Calculated properties

Carbon on the gallium site at the undissociated screw dislocation in GaAs (gallium(III) arsenide) (F-43m) (Burgers vector 1/2⟨110⟩, line along ⟨110⟩, core structure: glide set, reconstructed with a double period, one defect per 16.0 Å of line) was studied in r²SCAN, where its C nearest-neighbour distance at the dislocation core (q = +1) equals 1.88 Å, its Löwdin charge on C at the dislocation core in charge state +1 equals -0.62 e, its separation between the most favourable binding site and the centre of the dislocation core in charge state +1 equals 1.4 Å and its Voronoi excess volume, before segregation, of its most favourable core site at charge +1 equals 5.5 %.